{"compound": "Y2CuGe3", "space_group": "Pmm2", "method": "r2SCAN", "absorption of a small sphere in water (400 to 700 nm) [μm²/μm³]": 15, "absorption of a small sphere in water (700 to 1350 nm) [μm²/μm³]": 5.0}
{"compound": "tetragonal intermetallic LaY4Pd5", "space_group": "P4/mmm", "method": "r2SCAN", "interband ε2 (0.5 eV)": 56, "interband ε2 (0.75 eV)": 14, "interband ε2 (1 eV)": 7.7, "interband ε2 (1.25 eV)": 10, "interband ε2 (1.5 eV)": 15, "interband ε2 (2 eV)": 11}
{"compound": "rhombohedral intermetallic W2Cr3Mn", "space_group": "R-3m", "method": "r2SCAN", "remark": "With all its spins parallel, the crystal lies 2.4 meV per spin above this order in r2SCAN, which is far more than in the model. So its spins don't follow the model, and none of these values can be relied on", "Curie Weiss temperature [K]": 176}
{"compound": "rhombohedral yttrium bismuth arsenide Y2BiAs", "space_group": "R-3m", "method": "r2SCAN+rVV10", "volume [Å³ per atom]": 27.6}
{"compound": "monoclinic NdMoBO6", "space_group": "P21/c", "method": "r2SCAN", "electron density of states mass [m_e]": 6.7, "effective density of conduction states at 300 K [per cm³]": 4.4e+20, "distance to the next conduction band [eV]": 0.00, "hole mass [m_e]": 4.6, "hole density of states mass [m_e]": 6.8, "effective density of valence states at 300 K [per cm³]": 4.5e+20}
{"compound": "monoclinic cesium promethium terbium selenide Cs3Pm2TbSe6", "space_group": "C2/m", "method": "r2SCAN+rVV10", "remark": "4f levels left out", "energy above hull [meV/atom]": 2, "density [g/cm³]": 5.52}
{"compound": "monoclinic intermetallic Hf2Ni3Cu4", "space_group": "C2/m", "method": "r2SCAN", "field gradient Vzz (Hf) [×10²¹ V/m²]": 5.25, "field gradient's asymmetry (Hf)": 0.95, "quadrupole coupling size (Hf) [MHz]": 428, "highest NQR line (Hf) [MHz]": 82.9, "field gradient Vzz (Cu) [×10²¹ V/m²]": -3.11, "field gradient's asymmetry (Cu)": 0.43}
{"compound": "Au2SCl2", "space_group": "P-1", "method": "r2SCAN+rVV10", "mean Bader charge (Au) [e]": 0.47, "mean Bader charge (S) [e]": -0.14, "mean Bader charge (Cl) [e]": -0.40}
{"compound": "triclinic Cs2UCl4F2", "space_group": "P-1", "method": "r2SCAN+U", "field gradient Vzz (Cs) [×10²¹ V/m²]": 3.45, "field gradient's asymmetry (Cs)": 0.45, "quadrupole coupling size (Cs) [MHz]": 0.286, "highest NQR line (Cs) [MHz]": 0.060, "field gradient Vzz (F) [×10²¹ V/m²]": 2.28, "field gradient's asymmetry (F)": 0.43}
{"compound": "orthorhombic rubidium cerium nickel sulfide RbCeNiS3", "space_group": "Cmcm", "method": "r2SCAN+rVV10", "volume [Å³ per atom]": 24.7}
{"compound": "orthorhombic intermetallic Ti2Bi", "space_group": "Cmcm", "method": "r2SCAN", "states at the Fermi level [per eV per atom]": 0.78}
{"compound": "orthorhombic Mn2OF3", "space_group": "Amm2", "method": "r2SCAN+U", "states at the Fermi level per eV per atom of its element (Mn 3d)": 0.16, "states at the Fermi level per eV per atom of its element (O 2p)": 0.18, "states at the Fermi level per eV per atom of its element (F 2p)": 0.028}